Relaxed structures from a DFT study of these cases:
- a Ge dangling bond (backed by two Si and one Ge) with added F near the interface of SiO2 on relaxed Si0.75Ge0.25(001)
- a Ge dangling bond (backed by two Si and one Ge) near the interface of SiO2 on relaxed Si0.75Ge0.25(001)

They can include metastable forms and reference structures, such as a clean host or a free molecule. Learned potentials proposed many of the starting structures, and made any amorphous part.

A periodic cell (FGe24H3O72Si112, charge -1, net moment 1 μB), relaxed in HSE06:
212
Lattice="10.9898 0 0 0 10.9898 0 0.0872 0.6446 30.3031" pbc="T T T"
H 2.71 8.347 0.047
O 10.593 5.285 0.153
O 10.9 0.366 0.326
O 5.276 9.118 0.444
O 3.502 10.944 0.403
Ge 6.59 1.207 0.55
Ge 1.706 7.323 0.562
Si 4.678 4.721 0.723
Si 0.944 1.533 0.823
Si 6.558 6.268 0.753
Si 9.851 10.192 0.804
Si 9.484 4.377 0.912
Si 5.755 8.234 1.744
Si 2.72 0.406 1.806
Si 5.574 2.91 1.941
Si 2.859 5.706 1.903
Si 0.092 8.5 1.942
Si 8.188 0.211 2.059
Si 10.819 2.973 2.182
Si 8.19 5.662 2.284
Si 4.192 7.112 3.243
Si 1.522 9.834 3.242
Si 4.127 1.618 3.27
Si 1.432 4.339 3.273
Si 9.669 7.155 3.335
Si 6.927 9.672 3.283
Si 9.513 1.561 3.48
Si 6.905 4.154 3.476
Ge 5.485 0.122 4.604
Si 2.842 8.467 4.645
Ge 0.048 0.146 4.667
Si 2.783 2.974 4.664
Ge 0.037 5.7 4.674
Ge 5.484 5.652 4.685
Si 8.32 8.458 4.732
Si 8.259 2.91 4.885
Ge 6.853 1.49 6.136
Ge 1.419 1.588 6.07
Si 4.111 4.301 6.103
Si 9.662 4.323 6.123
Ge 6.927 7.047 6.081
Ge 1.444 7.102 6.067
Si 4.142 9.793 6.078
Si 9.665 9.794 6.117
Si 2.793 0.177 7.446
Si 5.519 8.443 7.437
Si 5.482 2.929 7.467
Si 0.031 2.951 7.462
Si 2.777 5.681 7.461
Si 8.292 5.67 7.481
Si 0.035 8.439 7.477
Si 8.297 11.143 7.484
Si 4.122 1.567 8.819
Si 9.645 1.575 8.806
Si 1.415 4.295 8.804
Si 6.913 4.273 8.803
Si 4.144 7.075 8.79
Si 9.635 7.067 8.82
Si 1.432 9.795 8.815
Si 6.91 9.776 8.802
Si 8.295 2.933 10.175
Si 2.784 2.954 10.171
Ge 10.993 5.64 10.18
Ge 5.504 5.662 10.161
Si 2.805 8.435 10.178
Si 8.264 8.437 10.167
Ge 0.035 11.175 10.191
Ge 5.523 11.165 10.179
Si 9.604 9.791 11.536
Ge 1.445 1.601 11.613
Ge 6.922 1.59 11.604
Si 4.12 4.301 11.563
Si 9.63 4.262 11.592
Ge 1.421 7.035 11.567
Ge 6.898 7.065 11.581
Si 4.162 9.779 11.574
Si 5.508 3.006 12.939
Si 8.269 5.646 12.926
Si 10.953 8.408 12.856
Si 2.854 11.172 12.938
Si 11.021 2.965 12.999
Si 2.771 5.624 12.973
Si 5.493 8.42 12.977
Si 8.3 11.152 12.953
Si 1.386 9.754 14.106
Si 9.646 6.993 14.25
Si 4.244 1.58 14.293
Si 9.65 1.565 14.302
Si 6.854 4.392 14.327
Si 4.069 7.055 14.314
Si 6.95 9.743 14.291
Si 1.442 4.271 14.409
Si 8.274 2.997 15.577
Si 8.327 8.36 15.632
Si 2.659 8.459 15.568
Ge 0.091 11.096 15.564
Si 2.799 2.796 15.709
Ge 5.618 11.133 15.676
Ge 0.058 5.738 15.766
Ge 5.464 5.8 15.779
Ge 3.55 10.323 16.719
Si 10.116 9.328 16.806
Si 0.882 7.694 16.931
Si 1.655 1.119 17.044
Si 7.105 1.567 16.955
Si 4.174 4.203 17.023
Ge 9.654 4.223 17.083
Si 6.858 7.273 17.137
F 0.483 2.185 17.576
O 8.33 0.969 17.902
O 6.291 8.464 18.137
H 3.914 9.726 18.078
Si 5.48 2.627 18.212
O 3.269 5.041 18.154
O 7.442 6.211 18.218
O 9.735 9.785 18.355
O 1.964 0.588 18.645
O 1.118 7.522 18.577
O 4.454 1.451 18.712
Si 8.686 5.446 18.899
Si 8.847 10.945 19.039
O 0.875 5.025 19.295
Si 2.391 4.499 19.4
O 9.77 6.547 19.415
Si 3.031 1.457 19.471
O 2.405 2.926 19.457
O 6.089 3.224 19.59
Si 0.378 6.532 19.618
Si 6.449 9.093 19.617
O 7.505 10.304 19.682
O 9.733 0.697 20.195
O 8.084 4.741 20.243
O 5.011 9.626 20.17
Si 6.62 4.228 20.701
O 6.962 7.999 20.72
O 2.966 4.976 20.826
O 5.544 5.42 20.868
O 3.82 7.416 20.883
O 3.298 1.066 21.012
O 0.756 6.856 21.155
Si 4.114 5.919 21.398
Si 4.214 8.896 21.378
Si 10.334 11.351 21.658
O 0.931 0.562 21.897
O 2.889 9.667 21.865
O 10.067 9.783 21.908
O 6.747 3.419 22.087
Si 2.496 11.223 22.122
Si 6.752 8.065 22.324
O 5.29 8.726 22.603
Si 0.425 6.629 22.709
O 9.544 1.212 22.781
O 6.879 6.585 22.936
O 4.031 5.874 23.01
O 7.865 8.971 23.042
O 10.909 5.151 23.142
O 10.114 7.495 23.061
Si 9.467 8.945 23.13
O 2.992 0.597 23.618
Si 6.366 3.085 23.608
O 1.727 6.985 23.614
O 5.022 2.219 23.745
Si 9.095 1.855 24.186
O 7.526 2.16 24.212
Si 3.079 6.337 24.229
O 9.91 3.203 24.434
O 6.225 4.485 24.419
Si 7.036 5.887 24.38
Si 10.027 4.793 24.453
Si 3.956 1.401 24.632
O 8.591 5.522 24.558
O 9.855 9.49 24.569
O 2.767 5.047 25.135
O 3.859 7.41 25.156
O 9.369 0.895 25.445
O 3.051 2.469 25.425
O 6.455 6.932 25.486
O 10.813 5.221 25.793
Si 10.045 10.477 25.787
O 4.669 11.451 25.755
O 0.648 10.641 25.998
Si 3.152 3.885 26.169
Si 5.103 7.527 26.189
O 5.208 9.068 26.674
O 4.593 4.099 26.866
Si 4.485 10.474 27.043
O 9.382 9.851 27.125
O 2.898 10.271 27.282
O 2.147 3.886 27.408
Si 10.558 5.138 27.373
Si 1.416 10.859 27.398
O 4.857 6.627 27.511
O 1.332 1.428 27.745
O 9.066 5.655 27.738
O 10.701 3.611 27.941
Si 5.126 5.106 28.006
O 6.69 4.73 28.14
O 0.655 6.138 28.057
Si 1.162 2.94 28.237
O 0.612 10.024 28.526
O 5.048 11.075 28.456
Si 10.045 9.545 28.562
Si 7.936 5.442 28.866
O 10.084 7.995 28.956
Si 0.292 6.982 29.393
O 4.423 4.951 29.454
O 7.369 6.819 29.544
H 7.386 2.386 29.618
O 9.233 10.326 29.713
O 1.532 2.994 29.8
O 8.546 4.485 30.038
Si 5.055 11.214 30.095

A periodic cell (FGe24H3O72Si112, charge -2), relaxed in HSE06:
212
Lattice="10.9898 0 0 0 10.9898 0 0.0872 0.6446 30.3031" pbc="T T T"
H 2.699 8.352 0.052
O 10.572 5.304 0.156
O 10.89 0.369 0.325
O 5.266 9.118 0.444
O 3.491 10.944 0.405
Ge 6.578 1.209 0.555
Ge 1.696 7.328 0.569
Si 4.671 4.725 0.723
Si 0.936 1.535 0.82
Si 6.552 6.272 0.756
Si 9.844 10.195 0.811
Si 9.474 4.382 0.916
Si 5.745 8.236 1.748
Si 2.708 0.407 1.81
Si 5.561 2.913 1.944
Si 2.851 5.708 1.905
Si 0.081 8.503 1.949
Si 8.178 0.214 2.062
Si 10.813 2.977 2.179
Si 8.178 5.663 2.29
Si 4.182 7.114 3.246
Si 1.512 9.837 3.246
Si 4.114 1.62 3.274
Si 1.421 4.341 3.276
Si 9.657 7.157 3.34
Si 6.916 9.675 3.286
Si 9.505 1.566 3.48
Si 6.891 4.155 3.481
Ge 5.473 0.124 4.609
Si 2.83 8.468 4.648
Ge 0.036 0.148 4.67
Si 2.769 2.974 4.669
Ge 0.024 5.702 4.678
Ge 5.471 5.653 4.691
Si 8.306 8.459 4.737
Si 8.248 2.912 4.887
Ge 6.842 1.492 6.139
Ge 1.404 1.587 6.077
Si 4.097 4.301 6.107
Si 9.647 4.325 6.127
Ge 6.914 7.048 6.088
Ge 1.432 7.104 6.07
Si 4.129 9.794 6.082
Si 9.653 9.795 6.12
Si 5.503 8.443 7.442
Si 2.779 0.174 7.453
Si 5.469 2.93 7.472
Si 11.001 2.951 7.464
Si 2.761 5.681 7.465
Si 8.277 5.669 7.489
Si 0.021 8.439 7.481
Si 8.284 11.144 7.487
Si 4.109 1.567 8.823
Si 9.623 1.581 8.812
Si 1.398 4.292 8.804
Si 6.896 4.274 8.813
Si 4.128 7.074 8.796
Si 9.622 7.067 8.826
Si 1.416 9.793 8.822
Si 6.897 9.776 8.804
Si 8.272 2.932 10.191
Si 2.769 2.953 10.171
Ge 10.975 5.631 10.182
Ge 5.483 5.661 10.172
Si 2.787 8.428 10.188
Si 8.249 8.44 10.17
Ge 5.514 11.165 10.184
Ge 11.008 11.181 10.191
Si 9.588 9.8 11.535
Ge 1.428 1.604 11.615
Ge 6.897 1.589 11.628
Si 4.098 4.293 11.573
Si 9.611 4.26 11.605
Ge 1.407 7.015 11.573
Ge 6.886 7.063 11.584
Si 4.15 9.778 11.573
Si 10.929 8.398 12.834
Si 8.246 5.646 12.936
Si 2.84 11.171 12.933
Si 5.476 3.005 12.964
Si 11.008 2.962 13.009
Si 2.742 5.595 12.995
Si 5.48 8.421 12.977
Si 8.298 11.163 12.969
Si 1.373 9.735 14.07
Si 9.633 7.002 14.244
Si 4.183 1.591 14.324
Si 9.632 1.589 14.329
Si 6.851 4.368 14.343
Si 4.059 7.04 14.303
Si 6.932 9.755 14.291
Si 1.386 4.272 14.454
Si 2.633 8.436 15.539
Ge 0.105 11.085 15.531
Si 8.353 3.101 15.631
Si 8.311 8.365 15.618
Ge 5.619 11.172 15.671
Si 2.698 2.751 15.783
Ge 10.927 5.699 15.797
Ge 5.45 5.782 15.77
Ge 3.592 10.251 16.706
Si 10.122 9.318 16.776
Si 7.146 1.615 16.919
Si 0.857 7.65 16.896
Si 4.147 4.18 17.004
Si 1.694 0.93 17.138
Si 6.872 7.244 17.12
Ge 9.925 3.971 17.256
F 0.389 1.68 17.816
O 8.32 0.961 17.895
H 3.973 9.62 18.039
O 6.303 8.443 18.117
Si 5.519 2.656 18.181
O 3.293 5.031 18.17
O 7.475 6.198 18.192
O 9.759 9.79 18.329
O 1.136 7.489 18.545
O 2.156 0.448 18.74
O 4.564 1.455 18.757
Si 8.74 5.397 18.825
Si 8.865 10.942 19.014
O 2.433 2.882 19.413
Si 2.427 4.463 19.41
O 0.92 5.008 19.357
O 9.793 6.533 19.396
Si 3.14 1.444 19.504
O 6.084 3.333 19.54
Si 0.394 6.52 19.601
Si 6.471 9.078 19.589
O 7.533 10.282 19.668
O 5.029 9.609 20.145
O 9.74 0.677 20.194
O 8.117 4.776 20.235
Si 6.653 4.287 20.672
O 6.974 7.988 20.701
O 3.033 4.914 20.838
O 5.586 5.483 20.896
O 3.792 7.414 20.89
O 3.393 1.134 21.074
O 0.77 6.871 21.146
Si 4.132 5.921 21.398
Si 4.223 8.896 21.355
Si 10.382 11.369 21.64
O 2.918 9.699 21.844
O 0.98 0.607 21.861
O 6.738 3.434 22.048
O 10.149 9.806 21.951
Si 2.54 11.256 22.115
Si 6.77 8.078 22.297
O 5.302 8.723 22.581
Si 0.428 6.64 22.691
O 9.601 1.242 22.767
O 4.038 5.887 23.016
O 6.917 6.618 22.95
O 7.883 9.011 22.988
O 10.917 5.163 23.144
O 10.113 7.499 23.054
Si 9.482 8.956 23.123
O 3.002 0.594 23.637
Si 6.38 3.099 23.569
O 1.724 6.998 23.612
O 5.041 2.226 23.745
Si 9.118 1.873 24.162
O 7.55 2.177 24.164
Si 3.077 6.352 24.222
O 6.242 4.493 24.396
Si 7.048 5.898 24.379
O 9.926 3.218 24.454
Si 10.039 4.809 24.456
Si 3.973 1.413 24.629
O 8.601 5.531 24.579
O 9.818 9.46 24.595
O 2.764 5.063 25.136
O 3.854 7.421 25.16
O 9.368 0.898 25.42
O 3.065 2.484 25.42
O 6.451 6.928 25.495
O 10.825 5.239 25.798
Si 10.03 10.48 25.779
O 4.683 11.47 25.764
O 0.636 10.636 25.988
Si 3.156 3.9 26.162
Si 5.102 7.534 26.187
O 5.208 9.077 26.672
O 4.596 4.118 26.86
Si 4.484 10.482 27.04
O 9.369 9.884 27.134
O 2.893 10.279 27.266
O 2.153 3.889 27.405
Si 10.562 5.146 27.374
Si 1.41 10.864 27.382
O 4.854 6.643 27.518
O 1.327 1.434 27.723
O 9.069 5.66 27.743
O 10.703 3.617 27.937
Si 5.125 5.121 28.005
O 6.689 4.743 28.14
O 0.657 6.139 28.069
Si 1.164 2.943 28.228
O 0.61 10.038 28.52
O 5.037 11.077 28.46
Si 10.043 9.56 28.561
Si 7.935 5.45 28.868
O 10.085 8.007 28.939
Si 0.284 6.992 29.396
O 4.419 4.957 29.452
O 7.37 6.826 29.548
H 7.37 2.387 29.619
O 9.229 10.327 29.719
O 1.53 2.986 29.792
O 8.541 4.488 30.038
Si 5.045 11.215 30.099

A periodic cell (FGe24H4O72Si112, charge -1), relaxed in r2SCAN:
213
Lattice="10.9898 0 0 0 10.9898 0 0.0872 0.6446 30.3031" pbc="T T T"
H 2.725 8.344 0.025
O 10.653 5.216 0.09
O 10.918 0.366 0.291
O 5.307 9.12 0.405
O 3.505 10.933 0.36
Ge 6.609 1.208 0.539
Ge 1.726 7.319 0.548
Si 4.695 4.708 0.702
Si 6.575 6.266 0.721
Si 0.961 1.528 0.828
Si 9.867 10.194 0.787
Si 9.514 4.358 0.873
Si 5.768 8.233 1.719
Si 2.742 0.386 1.787
Si 5.595 2.909 1.93
Si 2.876 5.697 1.884
Si 0.108 8.499 1.929
Si 8.204 0.207 2.051
Si 10.822 2.962 2.176
Si 8.231 5.665 2.239
Si 4.151 1.594 3.244
Si 4.201 7.123 3.22
Si 1.544 9.824 3.238
Si 1.43 4.341 3.254
Si 9.697 7.144 3.331
Si 6.941 9.663 3.271
Si 6.945 4.16 3.444
Si 9.53 1.552 3.481
Ge 5.511 0.119 4.6
Si 2.788 2.953 4.611
Ge 5.514 5.661 4.635
Ge 0.068 0.14 4.67
Ge 0.083 5.719 4.692
Si 2.836 8.44 4.653
Si 8.336 8.449 4.725
Si 8.271 2.906 4.877
Si 4.14 4.279 5.998
Ge 6.882 1.479 6.14
Ge 1.439 1.592 6.069
Si 9.674 4.328 6.103
Ge 1.541 7.029 6.139
Ge 6.934 7.045 6.078
Si 4.152 9.791 6.057
Si 9.694 9.773 6.12
Si 2.807 0.165 7.445
Si 5.493 2.923 7.439
Si 5.539 8.47 7.431
Si 11.003 2.94 7.454
Si 8.31 5.67 7.478
Si 0.075 8.412 7.464
Si 8.324 11.129 7.481
Si 2.914 5.551 7.57
F 4.016 4.403 8.658
Si 4.131 1.555 8.816
Si 9.652 1.564 8.813
Si 1.34 4.285 8.826
Si 6.929 4.283 8.803
Si 4.174 7.144 8.809
Si 9.639 7.085 8.819
Si 1.43 9.799 8.817
Si 6.929 9.786 8.809
Si 8.312 2.945 10.175
Si 2.78 2.964 10.173
Ge 5.539 5.707 10.186
Ge 10.962 5.654 10.197
Si 2.813 8.465 10.194
Si 8.278 8.45 10.182
Ge 0.052 11.183 10.209
Ge 5.529 11.165 10.185
Ge 1.465 1.61 11.628
Ge 6.939 1.598 11.605
Si 4.144 4.308 11.58
Si 9.627 4.27 11.62
Ge 1.435 7.029 11.57
Ge 6.932 7.079 11.611
Si 4.17 9.795 11.598
Si 9.63 9.792 11.552
Si 10.973 8.398 12.884
Si 0.043 2.967 13.013
Si 5.539 3.018 12.96
Si 2.783 5.614 12.987
Si 8.281 5.659 12.962
Si 5.508 8.429 12.988
Si 2.854 11.182 12.966
Si 8.323 11.163 12.964
Si 1.375 9.779 14.144
Si 4.252 1.606 14.306
Si 9.65 1.599 14.332
Si 9.662 6.988 14.291
Si 4.077 7.053 14.313
Si 6.966 9.754 14.294
Si 1.436 4.279 14.434
Si 6.867 4.41 14.366
Si 8.278 3.022 15.634
Si 2.642 8.422 15.572
Si 8.338 8.381 15.649
Ge 0.07 11.142 15.634
Ge 5.674 11.18 15.667
Si 2.819 2.836 15.752
Ge 0.065 5.732 15.819
Ge 5.457 5.817 15.797
Ge 3.742 10.152 16.71
Si 2.002 0.826 16.841
Si 10.116 9.344 16.852
Si 7.102 1.587 17.011
Si 0.878 7.706 16.975
Si 4.192 4.243 17.086
Si 6.883 7.258 17.139
Ge 9.737 4.149 17.177
H 10.739 3.089 17.652
O 8.343 0.973 17.932
O 7.515 6.138 18.135
O 3.262 5.069 18.213
O 6.305 8.408 18.184
H 3.923 9.755 18.165
Si 5.458 2.632 18.272
O 9.722 9.768 18.41
O 1.828 0.679 18.512
O 1.107 7.603 18.632
O 4.329 1.512 18.697
Si 8.723 5.425 18.93
Si 8.829 10.938 19.076
O 0.849 5.114 19.335
Si 2.884 1.509 19.42
O 2.209 2.957 19.417
Si 2.341 4.532 19.433
O 9.742 6.592 19.454
O 6.079 3.138 19.687
Si 0.354 6.618 19.669
Si 6.449 9.066 19.655
O 7.473 10.308 19.702
O 9.71 0.711 20.221
O 4.999 9.594 20.189
O 8.067 4.741 20.259
Si 6.617 4.212 20.744
O 5.524 5.399 20.847
O 6.976 7.984 20.761
O 3.128 1.056 20.942
O 2.948 4.918 20.873
O 3.783 7.38 20.874
O 0.744 6.94 21.2
Si 4.099 5.89 21.411
Si 4.182 8.858 21.387
Si 10.255 11.297 21.695
O 2.859 9.646 21.849
O 9.945 9.72 21.853
O 0.848 0.48 21.971
Si 2.433 11.194 22.116
O 6.775 3.454 22.154
Si 6.725 8.023 22.366
O 5.251 8.673 22.617
O 9.44 1.124 22.823
Si 0.426 6.65 22.752
O 6.858 6.529 22.941
O 4.042 5.862 23.021
O 10.92 5.152 23.122
O 10.106 7.493 23.144
O 7.818 8.919 23.132
Si 9.427 8.932 23.153
O 2.989 0.595 23.58
O 1.741 6.992 23.64
O 4.999 2.229 23.736
Si 6.351 3.092 23.664
Si 9.064 1.834 24.225
Si 3.094 6.332 24.248
O 7.498 2.163 24.291
O 9.919 3.174 24.357
Si 10.037 4.764 24.431
Si 7.037 5.868 24.407
O 6.194 4.485 24.483
O 8.592 5.48 24.55
O 9.881 9.587 24.521
Si 3.938 1.392 24.621
O 2.777 5.036 25.141
O 3.885 7.411 25.154
O 3.022 2.449 25.42
O 9.375 0.924 25.514
O 6.487 6.946 25.495
O 4.664 11.431 25.724
O 10.837 5.173 25.766
Si 10.066 10.496 25.802
O 0.67 10.66 26.004
Si 3.155 3.865 26.173
Si 5.123 7.522 26.201
O 5.227 9.063 26.684
O 4.608 4.055 26.848
Si 4.499 10.474 27.039
O 9.408 9.803 27.108
O 2.914 10.265 27.288
O 2.16 3.886 27.416
Si 10.579 5.138 27.355
Si 1.433 10.859 27.417
O 4.858 6.595 27.498
O 9.083 5.661 27.694
O 1.349 1.427 27.771
O 10.716 3.618 27.949
Si 5.144 5.071 27.987
O 0.676 6.163 28
O 6.716 4.718 28.089
Si 1.177 2.945 28.259
O 5.077 11.101 28.429
O 0.625 10.003 28.524
Si 10.056 9.52 28.565
Si 7.952 5.441 28.828
O 10.09 7.973 28.976
O 4.445 4.905 29.434
Si 0.328 6.969 29.373
O 7.372 6.818 29.497
H 7.408 2.374 29.603
O 9.239 10.326 29.693
O 1.558 3.012 29.816
O 8.563 4.483 29.997
Si 5.076 11.223 30.077

A periodic cell (FGe24H4O72Si112, charge +1), relaxed in r2SCAN:
213
Lattice="10.9898 0 0 0 10.9898 0 0.0872 0.6446 30.3031" pbc="T T T"
H 2.754 8.328 0.022
O 10.652 5.241 0.124
O 10.936 0.357 0.289
O 5.298 9.114 0.414
O 3.528 10.946 0.366
Ge 6.627 1.19 0.518
Ge 1.742 7.301 0.511
Si 4.702 4.675 0.673
Si 6.577 6.243 0.69
Si 0.972 1.526 0.809
Si 9.883 10.177 0.754
Si 9.517 4.354 0.869
Si 5.788 8.209 1.692
Si 2.753 0.389 1.776
Si 2.884 5.666 1.844
Si 5.617 2.887 1.913
Si 0.126 8.479 1.894
Si 8.226 0.19 2.022
Si 10.839 2.956 2.167
Si 8.214 5.65 2.238
Si 4.168 1.594 3.241
Si 1.459 4.322 3.243
Si 4.23 7.053 3.186
Si 6.969 9.643 3.239
Si 1.561 9.804 3.203
Si 9.704 7.133 3.297
Si 6.949 4.133 3.446
Si 9.556 1.528 3.453
Ge 0.096 0.121 4.642
Si 2.819 2.954 4.629
Si 2.873 8.395 4.573
Ge 5.526 11.078 4.559
Ge 5.522 5.624 4.656
Ge 0.068 5.682 4.652
Si 8.358 8.437 4.703
Si 8.315 2.891 4.85
Ge 1.468 1.572 6.046
Ge 6.971 7.014 6.05
Ge 1.475 7.084 6.046
Si 4.2 9.695 5.982
Ge 6.919 1.452 6.079
Si 4.132 4.286 6.075
Si 9.707 4.297 6.112
Si 9.709 9.775 6.09
Si 2.834 11.043 7.321
Si 5.574 2.943 7.396
Si 5.568 8.403 7.411
Si 0.071 2.92 7.466
Si 2.816 5.681 7.453
Si 8.331 5.653 7.47
Si 0.074 8.432 7.467
Si 8.347 11.124 7.465
Si 4.465 1.237 8.502
Si 9.666 1.568 8.811
Si 6.947 4.272 8.812
Si 1.378 4.364 8.797
Si 4.172 7.077 8.787
Si 9.661 7.067 8.816
Si 7.006 9.702 8.774
Si 1.47 9.794 8.818
F 3.375 2.02 9.635
Si 8.326 2.939 10.185
Ge 5.524 5.674 10.162
Ge 10.98 5.679 10.224
Si 2.826 8.431 10.185
Si 8.316 8.413 10.193
Ge 5.66 11.065 10.182
Ge 0.059 11.186 10.2
Si 2.491 3.263 10.51
Ge 6.944 1.611 11.609
Si 9.611 4.291 11.629
Ge 1.429 7.067 11.603
Ge 6.896 7.086 11.599
Si 4.155 9.809 11.568
Si 9.629 9.806 11.565
Si 4.152 4.404 11.666
Ge 1.316 1.635 11.753
Si 10.961 8.427 12.91
Si 5.528 3.017 12.976
Si 8.253 5.679 12.961
Si 5.481 8.454 12.986
Si 2.85 11.22 12.956
Si 8.313 11.179 12.982
Si 10.937 3.013 13.115
Si 2.757 5.685 13.055
Si 1.37 9.815 14.152
Si 4.234 1.62 14.322
Si 9.641 7.005 14.3
Si 6.951 9.764 14.296
Si 9.59 1.612 14.402
Si 6.852 4.427 14.378
Si 4.071 7.103 14.36
Si 1.416 4.306 14.476
Si 2.627 8.466 15.599
Si 8.237 3.051 15.684
Si 8.319 8.397 15.656
Ge 0.059 11.164 15.651
Ge 5.66 11.192 15.672
Si 2.808 2.853 15.77
Ge 5.449 5.834 15.818
Ge 11.025 5.755 15.845
Ge 3.731 10.186 16.738
Si 1.985 0.852 16.866
Si 10.095 9.363 16.86
Si 7.072 1.596 17.04
Si 0.858 7.732 16.99
Si 4.184 4.257 17.11
Ge 9.723 4.166 17.215
Si 6.876 7.276 17.162
H 10.734 3.095 17.643
O 8.334 0.978 17.919
O 7.516 6.146 18.132
O 3.24 5.09 18.205
O 6.298 8.425 18.192
H 3.931 9.788 18.187
Si 5.437 2.636 18.31
O 9.699 9.781 18.408
O 1.801 0.698 18.523
O 1.09 7.636 18.635
O 4.294 1.53 18.717
Si 8.714 5.453 18.965
Si 8.813 10.955 19.086
O 0.835 5.15 19.323
Si 2.847 1.533 19.445
O 2.178 2.982 19.395
Si 2.321 4.557 19.436
O 9.733 6.625 19.463
O 6.091 3.141 19.7
Si 0.345 6.65 19.686
Si 6.438 9.083 19.673
O 7.45 10.335 19.696
O 9.703 0.728 20.216
O 4.982 9.603 20.189
O 8.058 4.761 20.278
Si 6.609 4.221 20.768
O 5.511 5.402 20.841
O 6.974 8.005 20.771
O 2.938 4.929 20.87
O 3.777 7.388 20.873
O 3.085 1.084 20.961
O 0.751 6.964 21.208
Si 4.091 5.899 21.415
Si 4.169 8.865 21.394
Si 10.229 11.296 21.697
O 2.843 9.655 21.84
O 9.906 9.718 21.823
O 0.821 0.47 21.988
Si 2.407 11.195 22.131
O 6.768 3.458 22.169
Si 6.718 8.033 22.38
O 5.241 8.683 22.62
O 9.4 1.114 22.818
Si 0.429 6.665 22.762
O 6.846 6.531 22.939
O 4.037 5.865 23.022
O 10.927 5.162 23.112
O 10.105 7.502 23.143
Si 9.421 8.939 23.145
O 7.811 8.918 23.156
O 2.978 0.586 23.589
O 4.985 2.235 23.744
Si 6.341 3.093 23.681
O 1.744 7.003 23.651
Si 9.05 1.835 24.221
O 7.485 2.164 24.31
O 9.912 3.173 24.322
Si 3.094 6.332 24.255
Si 10.038 4.76 24.412
Si 7.042 5.869 24.404
O 6.193 4.491 24.492
O 8.598 5.484 24.539
O 9.915 9.619 24.487
Si 3.93 1.385 24.623
O 2.774 5.029 25.136
O 3.893 7.399 25.168
O 3.008 2.433 25.428
O 9.382 0.936 25.514
O 6.502 6.944 25.5
O 4.662 11.421 25.722
O 10.842 5.149 25.755
Si 10.082 10.51 25.783
O 0.683 10.678 26.006
Si 3.155 3.856 26.161
Si 5.137 7.511 26.205
O 5.241 9.051 26.695
O 4.615 4.039 26.831
Si 4.505 10.459 27.029
O 9.422 9.793 27.081
Si 10.587 5.105 27.338
O 2.924 10.24 27.297
O 2.173 3.886 27.419
Si 1.449 10.848 27.416
O 4.882 6.58 27.507
O 9.094 5.633 27.688
O 1.389 1.411 27.806
O 10.726 3.59 27.946
Si 5.154 5.047 27.967
O 0.676 6.129 28.006
O 6.723 4.681 28.097
Si 1.196 2.935 28.252
O 5.084 11.092 28.426
Si 10.063 9.508 28.533
O 0.632 9.988 28.52
Si 7.963 5.41 28.812
O 10.092 7.964 28.964
O 4.453 4.866 29.42
Si 0.32 6.954 29.355
O 7.393 6.791 29.489
H 7.434 2.374 29.598
O 9.248 10.314 29.673
O 1.568 3.025 29.817
O 8.578 4.466 29.999
Si 5.085 11.213 30.059
